{"compound": "RaLaCoTiO6", "space_group": "R-3", "method": "r2SCAN+U", "total magnetic moment per atom [Bohr magnetons per atom]": 0.00}
{"compound": "Fe4Ba4O9F2", "space_group": "C2, monoclinic", "method": "r2SCAN", "formation enthalpy [eV atom⁻¹]": -2.53}